WMo$_{2}$B$_{2}$ (P4/mbm)
functional: r2SCAN meta-GGA
density: 11.56 g/cm3
formation energy ΔE$_{cp}$ relative to the most competing phases: 54 meV per atom
atomization energy per atom: 6.68 eV atom⁻¹
electronic density of states at the Fermi level N(E$_{F}$): 0.46 per eV per atom

CsRbSc$_{2}$O$_{4}$ (Pc)
functional: r2SCAN+rVV10
density: 3.90 g/cm3
formation energy ΔE$_{cp}$ relative to the most competing phases: 34 meV per atom
atomization energy per atom: 5.63 eV atom⁻¹

Ga2Al4CrV4SiO24 (P1)
functional: r2SCAN meta-GGA
density: 3.58 g/cm3
formation energy ΔE$_{cp}$ relative to the most competing phases: 30 meV per atom
atomization energy per atom: 5.81 eV atom⁻¹

ZnTeO$_{3}$ (Pnma)
functional: r2SCAN+rVV10
density: 6.66 g/cm3
formation energy ΔE$_{cp}$ relative to the most competing phases: 43 meV per atom
atomization energy per atom: 3.88 eV atom⁻¹
experiment: ZnTeO3 (Pbca): density 5.31 g/cm³ (experimental, not X-ray density)

La$_{2}$Y$_{2}$NiBi$_{3}$S (R3m)
functional: r2SCAN+rVV10
density: 7.75 g/cm3
formation energy ΔE$_{cp}$ relative to the most competing phases: 52 meV per atom
atomization energy per atom: 4.94 eV atom⁻¹
electronic density of states at the Fermi level N(E$_{F}$): 0.30 per eV per atom

Ti3VC3N (R3m)
functional: r2SCAN meta-GGA
density: 5.27 g/cm3
formation energy ΔE$_{cp}$ relative to the most competing phases: 23 meV per atom
atomization energy per atom: 6.92 eV atom⁻¹
electronic density of states at the Fermi level N(E$_{F}$): 0.31 per eV per atom

hexagonal BaAl$_{2}$O$_{4}$ (P6$_{3}$)
functional: r2SCAN meta-GGA
density: 4.07 g/cm3
formation energy ΔE$_{cp}$ relative to the most competing phases: -23 meV per atom
atomization energy per atom: 6.27 eV atom⁻¹

Y$_{5}$Ru$_{2}$O$_{12}$ (C2/m)
functional: r2SCAN meta-GGA
density: 5.60 g/cm3
formation energy ΔE$_{cp}$ relative to the most competing phases: -27 meV per atom
atomization energy per atom: 6.55 eV atom⁻¹

SrSn$_{3}$Se$_{4}$ (Pm)
functional: r2SCAN+rVV10
density: 5.66 g/cm3
formation energy ΔE$_{cp}$ relative to the most competing phases: 31 meV per atom
atomization energy per atom: 3.80 eV atom⁻¹

Sc$_{10}$V$_{4}$O$_{25}$ (I-4)
functional: r2SCAN+U
density: 4.07 g/cm3
formation energy ΔE$_{cp}$ relative to the most competing phases: 69 meV per atom

Ti$_{3}$Nb$_{2}$B$_{4}$C$_{4}$ (R-3m)
functional: DFT (PBEsol)
density: 5.67 g/cm3
formation energy ΔE$_{cp}$ relative to the most competing phases: 212 meV per atom
electronic density of states at the Fermi level N(E$_{F}$): 0.30 per eV per atom

Na$_{23}$Sb$_{7}$S$_{31}$ (C2)
functional: r2SCAN meta-GGA
density: 2.68 g/cm3
formation energy ΔE$_{cp}$ relative to the most competing phases: 16 meV per atom
atomization energy per atom: 3.11 eV atom⁻¹

CsKZnBe$_{2}$Te$_{4}$ (C2/m)
functional: r2SCAN+rVV10
density: 4.68 g/cm3
formation energy ΔE$_{cp}$ relative to the most competing phases: 32 meV per atom
atomization energy per atom: 3.11 eV atom⁻¹

Mn$_{3}$Pt$_{5}$ (Cmmm)
functional: r2SCAN meta-GGA
density: 15.94 g/cm3
formation energy ΔE$_{cp}$ relative to the most competing phases: -4 meV per atom
atomization energy per atom: 5.40 eV atom⁻¹
electronic density of states at the Fermi level N(E$_{F}$): 0.43 per eV per atom

CuTh2N3 (Immm)
functional: r2SCAN meta-GGA
density: 10.70 g/cm3
formation energy ΔE$_{cp}$ relative to the most competing phases: 110 meV per atom
atomization energy per atom: 6.35 eV atom⁻¹
electronic density of states at the Fermi level N(E$_{F}$): 0.17 per eV per atom

Cd$_{2}$B$_{2}$O$_{5}$ (P-1)
functional: r2SCAN meta-GGA
density: 5.14 g/cm3
formation energy ΔE$_{cp}$ relative to the most competing phases: -3 meV per atom
atomization energy per atom: 5.25 eV atom⁻¹

V$_{13}$S$_{24}$ (P-31m)
functional: r2SCAN meta-GGA
density: 3.56 g/cm3
formation energy ΔE$_{cp}$ relative to the most competing phases: 29 meV per atom
atomization energy per atom: 4.63 eV atom⁻¹
electronic density of states at the Fermi level N(E$_{F}$): 0.41 per eV per atom

Rb$_{3}$Mg$_{3}$CH$_{3}$Cl$_{8}$ (Pmm2)
functional: r2SCAN+rVV10
density: 2.81 g/cm3
formation energy ΔE$_{cp}$ relative to the most competing phases: 39 meV per atom
atomization energy per atom: 3.59 eV atom⁻¹

Tm$_{2}$Be$_{2}$O$_{5}$ (P-1)
functional: r2SCAN meta-GGA
density: 6.73 g/cm3
formation energy ΔE$_{cp}$ relative to the most competing phases: 105 meV per atom

Ga$_{2}$HfTeSe$_{3}$ (P3m1)
functional: r2SCAN+rVV10
density: 6.06 g/cm3
formation energy ΔE$_{cp}$ relative to the most competing phases: 32 meV per atom
atomization energy per atom: 4.28 eV atom⁻¹

Os2As2TeSe (P21)
functional: r2SCAN+rVV10
density: 10.83 g/cm3
formation energy ΔE$_{cp}$ relative to the most competing phases: 106 meV per atom
atomization energy per atom: 4.91 eV atom⁻¹

NiPdTe (P4/nmm)
functional: r2SCAN+rVV10
density: 9.73 g/cm3
formation energy ΔE$_{cp}$ relative to the most competing phases: 83 meV per atom
atomization energy per atom: 4.13 eV atom⁻¹
electronic density of states at the Fermi level N(E$_{F}$): 0.71 per eV per atom

Y$_{2}$ReIr$_{3}$ (R-3m)
functional: r2SCAN meta-GGA
density: 14.42 g/cm3
formation energy ΔE$_{cp}$ relative to the most competing phases: -14 meV per atom
atomization energy per atom: 6.93 eV atom⁻¹
electronic density of states at the Fermi level N(E$_{F}$): 0.57 per eV per atom

Pb$_{7}$HTe$_{7}$ (P1)
functional: r2SCAN+rVV10
density: 7.97 g/cm3
atomization energy per atom: 3.10 eV atom⁻¹
electronic density of states at the Fermi level N(E$_{F}$): 0.203 per eV per atom

Ga$_{2}$Ge$_{2}$AsTe (R3m)
functional: r2SCAN+rVV10
density: 5.38 g/cm3
formation energy ΔE$_{cp}$ relative to the most competing phases: 14 meV per atom
atomization energy per atom: 3.56 eV atom⁻¹

C14 HfAl$_{2}$
functional: r2SCAN meta-GGA
density: 7.53 g/cm3
formation energy ΔE$_{cp}$ relative to the most competing phases: -51 meV per atom
atomization energy per atom: 5.03 eV atom⁻¹
electronic density of states at the Fermi level N(E$_{F}$): 0.28 per eV per atom
experiment: density 7.532 g/cm³ (X-ray)

BaAuSi (P2$_{1}$3)
functional: r2SCAN meta-GGA
density: 7.57 g/cm3
formation energy ΔE$_{cp}$ relative to the most competing phases: 13 meV per atom
atomization energy per atom: 4.07 eV atom⁻¹
electronic density of states at the Fermi level N(E$_{F}$): 0.34 per eV per atom

NaPd$_{5}$ (P6/mmm)
functional: r2SCAN meta-GGA
density: 8.72 g/cm3
formation energy ΔE$_{cp}$ relative to the most competing phases: 111 meV per atom
atomization energy per atom: 3.57 eV atom⁻¹
electronic density of states at the Fermi level N(E$_{F}$): 0.78 per eV per atom

La4Te3S3 (Pmc21)
functional: r2SCAN+rVV10
density: 5.86 g/cm3
formation energy ΔE$_{cp}$ relative to the most competing phases: 49 meV per atom
atomization energy per atom: 5.55 eV atom⁻¹

Na2Li7As3 (P-3m1)
functional: optB86b-vdW
density: 2.82 g/cm3
formation energy ΔE$_{cp}$ relative to the most competing phases: 20 meV per atom

Ga$_{5}$V$_{4}$O$_{16}$(PO$_{4}$)·H$_{2}$O (P1)
functional: HSEsol
density: 2.78 g/cm3
formation energy ΔE$_{cp}$ relative to the most competing phases: 24 meV per atom

CsCuThSe3 (Cmcm)
functional: r2SCAN meta-GGA
density: 5.93 g/cm3
formation energy ΔE$_{cp}$ relative to the most competing phases: -93 meV per atom
atomization energy per atom: 4.59 eV atom⁻¹